DFT-r2SCAN run on ordered Ta0.2Nb0.8Rh in P4/mmm, No. 123 finished: DOS at EF with SOC = 0.78 per eV per atom, cohesive energy with SOC = 6.38 eV/atom
r2SCAN+rVV10 run on Ag5La4Sb7 in I-42m, No. 121 finished: mean Bader atomic volume of lanthanum = 22.9 Å^3, mean Bader atomic volume of silver = 21.2 Å^3, mean Bader atomic volume of antimony = 31.3 Å^3